DFT results

At the r2SCAN+rVV10 level, Ba6P2I3Br (space group C2/m) shows a bulk modulus of 30 GPa.